Formula & Symmetry & observed & Theory & Calculated smallest direct gap [eV] \\
\hline
AgGaSe2 & P-4m2 & AgGaSe2 (chalcopyrite, I-42d): band gap = 1.83 eV (300 K) & TASK & 0.996 \\